Within DFT (r2SCAN), Mg6HgPb2 (P-62m) is found to have a unscreened plasma energy of free electrons of 4.64 eV, a least unscreened plasma energy over polarisations of 2.42 eV, a lowest plasmon of 11.28 eV, a plasmonic quality −ε1/ε2 at 633 nm of 0.19, a sunlight absorbed by an opaque piece of 32 % and a daylight through a 10 nm film of 10 %.
NaPbVCl6 (P312) was studied in r²SCAN+U+rVV10, where its electron density of states mass equals 8.1 m_e, its effective density of conduction states at 300 K equals 5.8e+20 per cm³, its distance to the next conduction band of its spin equals 1.16 eV, its hole mass equals 10 m_e, its hole density of states mass equals 9.0 m_e and its effective density of valence states at 300 K equals 6.8e+20 per cm³.
Within DFT (r2SCAN), CuTi2O5 (C2/c) is found to have a shear modulus of 70.1 GPa, a Young's modulus of 185 GPa, a Poisson ratio of 0.32, a density of 4.71 g/cm³, a hydrostatic bulk modulus of 169 GPa and a universal anisotropy index of 0.43.
Pd2PtGe (Fmmm) was studied in DFT (r2SCAN), where its mean Bader basin volume (Pd) equals 15.2 Å³, its mean Bader basin volume (Pt) equals 17.5 Å³ and its mean Bader basin volume (Ge) equals 12.3 Å³.